At the DFT-PBEsol level, Ag6CoCu5 [Immm, no. 71] (in the CoPt6Cu5 lattice) shows a computed energy band gap of 0.00 eV.
According to optB88-vdW, BiMoSb [C2/m, no. 12] (remark: doubtful: it includes the strain energy of another functional's geometry) has a ΔHf of 0.15 eV atom⁻¹.
At the BEEF-vdW level, IrRhCoCu [P3m1] (spins up-up-down-down) (remark: doubtful) shows a relative energy vs. the run started with all spins parallel of 258.4 meV per Co atom.
According to r²SCAN+D3(BJ), Ga4Al4TeSe7 [P3m1] (-1.5% biaxial strain in the (0001) plane) has an a of 3.731 Å, a unit-cell edge length c of 32.92 Å, a ρ of 4.464 g/cc, an average nearest-neighbor distance of 2.449 Å, a shortest Ga–neighbor distance in the first coordination shell of 2.415 Å and a d_max from Ga to its first coordination shell of 2.575 Å.